Computed values

HfGeS4 (space group C2/m, monoclinic) was studied in r²SCAN, where its ρ equals 4.29 g cm⁻³, its formation energy ΔEcp relative to the most competing phases equals 81 meV per atom and its cohesive energy equals 4.70 eV per atom. A (1 0 0)-oriented surface of Mg2InGa4 (space group I4/mmm, tetragonal) was studied in r²SCAN, where its work function Φ equals 3.71 eV. alpha-MgH2 (space group P42/mnm) was studied in DD-RSH-CAM, where its calculated difference between the lowest direct and fundamental band gaps (E_dir − Eg) in DD-RSH-CAM equals 0.97 eV. Within r²SCAN, Sr2AuSi3 (space group Pmma, orthorhombic) is found to have a ρ of 5.36 g cm⁻³, a formation energy ΔEcp relative to the most competing phases of 13 meV per atom, a cohesive energy of 4.18 eV per atom and a total DOS at the Fermi energy of 0.21 per eV per atom.